Simulation summary

1. Li17MnN6 (space group Pmmm): DFT-r2SCAN area-weighted mean surface energy from the Wulff construction 0.67 J/m^2, area fraction of the dominant facet family in the Wulff shape 48 %, ECS flatness 1.01, elongation of the crystal's equilibrium form 2.07, degree of sphericity of the equilibrium crystal habit 0.86, E_form (5 nm NP) -0.378 eV/atom
2. TiCoGe (space group Pnma): DFT-r2SCAN mean atomic volume 13.7 Å³/atom
3. AgMg3Pd(PO4)3 (space group Imma): G0W0 with spin-orbit coupling calculated band gap E_g 3.42 eV
4. Mg26O25 (space group Pmmm): DFT-PBEsol bulk elastic modulus 62 GPa
5. Cd14GeSe16 (space group I-42m): r²SCAN+rVV10 modulus of elasticity in shear 14 GPa, Young's modulus E 37 GPa
6. Ca10FeMo9O40 (space group I-4): r²SCAN+U calculated density 4.20 g/cm^3, signed distance to the hull of all other phases (positive above) 26 meV/atom
7. palmierite-type Ba3Nb2O8 (space group R-3m): r²SCAN+rVV10 bulk elastic modulus 78 GPa
8. ScCuSb (space group R3m): DFT-r2SCAN bulk elastic modulus 89 GPa
9. ZrRe15O32 (space group C2): DFT-HSE06 calculated band gap E_g 0.67 eV
10. NaLaTa2O7 (space group Imma): DFT-r2SCAN formation energy per atom -3.20 eV/atom
11. Ta3Hg2C2 (space group R-3m): DFT-r2SCAN mean atomic volume 15.1 Å³/atom
12. ThNiCu2 (space group R-3m): DFT-r2SCAN current spin polarization (I_maj − I_min)/(I_maj + I_min) 0.00 %, smallest unscreened plasma frequency for any polarisation direction 2.50 eV, largest principal value of the plasma frequency tensor 3.08 eV, ρλ figure of merit 16.5 10⁻¹⁶ Ω m², resistivity–mean free path product along the most favorable axis 14.8 10⁻¹⁶ Ω m², worst-axis ρλ product 21.8 10⁻¹⁶ Ω m²
13. ScZr2VN4 (space group I4/mmm), compare: mixture: DFT-PBEsol PBEsol equilibrium volume 10.95 Å³/atom, E_form at the PBEsol level -1.735 eV/atom, maximum local magnetic moment (PBEsol) 1.23 μ_B
14. Ca9In10Ge12O48 (space group F222): DFT-r2SCAN net magnetization 0.00 μB per atom
15. Sc2AsP (space group R-3m): DFT-r2SCAN bulk elastic modulus 97 GPa
16. HfZrFe4Si2 (space group P4/mmm), (001) facet, non-spin-polarized: DFT-r2SCAN (remark: may be polar) surface energy per unit area 2.82 J/m^2
17. PbZrSiO5 (space group C2/c): DFT-r2SCAN net magnetization 0.00 μB per atom
18. ThFeGe2 (space group P21/m), (11-2) surface: DFT-r2SCAN work function Φ 3.97 eV
19. CdRh2S4 (space group Fd-3m), start: r²SCAN: GW (G0W0@r²SCAN) calculated band gap E_g 1.58 eV
20. LiRh8CuIn10 (space group P4/m): r²SCAN+rVV10 calculated band gap E_g 0.00 eV
21. GeOsS (space group P212121): r²SCAN+rVV10 calculated density 10.29 g/cm^3, signed distance to the hull of all other phases (positive above) -31 meV/atom, crystal binding energy relative to isolated atoms 5.58 eV/atom
22. Sc5Te7 (space group P21/m): r²SCAN+rVV10 formation energy per atom -1.41 eV/atom
23. KZr8Ga2Si4As2 (space group Cmmm): DFT-r2SCAN net magnetization 0.00 μB per atom
24. MnGaO3 (space group P-1), (001) facet, slab: large: the study of adsorption in HSE06+D4 (starting from r²SCAN's structures) ΔE_ads(OH) at the HSE06-D4 level 1.37 eV